DFT results

Compound & System & Method & Remark & Al 2p3/2 chemical shift referenced to the substrate's own Al 2p3/2 line [eV] \\
\hline
Al$_{2}$O$_{3}$ (amorphous, 7.2 surface OH per nm²) & Al atom (bonded to C and 2 Cl, and to O of the surface) of intact adsorbed AlMeCl2, surface coverage 0.90 nm⁻² & HSE06 ΔSCF on r²SCAN+rVV10 geometries & its lab check passed, but had no case like this; one small patch, and a learned potential made the glass; the surface is metastable, as it has a lower form & 0.35 \\